{"formula": "Ge4Se3S", "sg": "P-1", "case": "interstitial Co, an ordered alloy", "xc": "r²SCAN+rVV10", "Bader charge of the Co atom in charge state +1 [e]": 0.40, "Bader charge of the Co atom in charge state 0 [e]": 0.25, "Bader charge of the Co atom in charge state -1 [e]": 0.11}
{"formula": "rhombohedral BaTiO₃", "case": "Co atom occupying a Ba lattice site (CoBa)", "xc": "r²SCAN", "remark": "this charge state isn't settled", "Bader charge of the Co atom in charge state +2 [e]": 1.60, "Bader charge of the Co atom in charge state +1 [e]": 1.58, "Bader charge of the Co atom in charge state 0 [e]": 1.30, "Bader charge of the Co atom in charge state -1 [e]": 0.95}